First-principles data

Formula  Space group  Case  Method  Result
CrIrO6Tl  P312  neutral interstitial F (F_i), simulation box of 27 atoms  LDA  near-Fermi-level density of states (DOS, window half-width ≈ 0.4 eV) 0.623 states/eV per atom; DOS spin polarization near EF 15.73 %; net μ_spin per cell 2.062 μB; largest local magnetic moment (spin contribution) 0.944 μB
V15Rh  Pm-3m  neutral V vacancy (site 1 of 4), 32-atom cell  r2SCAN  near-Fermi-level density of states (DOS, window half-width ≈ 0.4 eV) 1.258 states/eV per atom
Cu5O8Zn  I-4m2  -  mBEEF  near-Fermi-level density of states (DOS, window half-width ≈ 0.4 eV) 0.343 states/eV per atom; DOS spin polarization near EF 56.05 %; largest local magnetic moment (spin contribution) 0.902 μB
TiMo5Al2  P-4m2  Zn substituting for Al, 25% Zn  HSE06  near-Fermi-level density of states (DOS, window half-width ≈ 0.4 eV) 0.503 states/eV per atom